Compound	Space group	System	Method	Remark	Result
Ti4PtLi	P4/mmm, #123	-2.4% equibiaxial strain in (110)	PBEsol	-	mean atomic volume 15.8 A^3/atom
rock-salt SrO	Fm-3m	+1% uniaxial strain along [110]	LDA	-	strain-induced change in total energy 0.701 meV atom⁻¹; longitudinal stress in uniaxial tension (+) or compression (−) 1.486 GPa
Zr2MoPt	Fm-3m	-	r²SCAN+rVV10+SOC	-	DOS near EF (about ±0.2 eV) 0.375 states/eV per atom; average Fermi velocity 4.187 10⁵ m/s
YZrC2	P4/mmm, #123	cell parameters taken from YZrN2	HSE06	-	DOS near EF (about ±0.2 eV) 0.354 states/eV per atom; average Fermi velocity 7.357 10⁵ m/s
CsK2TlF4	Cm, #8	-	LDA	-	heat of formation -2.56 eV per atom
SiGe7	P-4m2	-	MACE-MPA-0 (machine-learned potential)	-	lowest zone-center optical phonon frequency (negative if imaginary) 75.23 cm⁻¹
TaZr2Se6	P-3m1, #164	-	HSE06+D3(BJ)	-	mean atomic volume 22.4 A^3/atom
LaInF6	Fm-3m	-	vdW-DF3-opt1	doubtful	harmonic average of the effective mass of holes over crystal directions 1.591 m_0